Calculated properties

formula	case	functional	Wiberg bond order (WBO) of the indium–phosphorus bond to the leaving group	IAO net charge q(In) of the central atom [e]	leaving-phosphorus IAO charge [e]
third intermediate in the aqueous oxidation of the In-P bond of In(OH)2(H2O)-PH2 (a cluster model of InP) by HO2⁻	3 further explicit waters, etchant at 1 mol/L, multistep oxidation; at this point: with the bond whole and a new group other than water on the metal after the oxidant has split	ωB97M-V/SMD//B3LYP-D4	0.41	1.43	0.70
the intermediate in the aqueous cleavage of the In-P bond of InCl2(H2O)-PH2 (a cluster model of InP) by OH⁻	3 further explicit waters, etchant at 1 mol/L, hydrolysis; at this point: with the bond whole and no new group other than water on the metal	ωB97M-V/SMD//B3LYP-D4	0.39	1.23	0.18
the second transition state in the aqueous cleavage of the In-P bond of In(OH)2(H2O)-PH2 (a cluster model of InP) by OH⁻	3 further explicit waters, etchant at 1 mol/L, hydrolysis; at this point: H transfer	ωB97M-V/SMD//B3LYP-D4	0.04	1.60	-0.48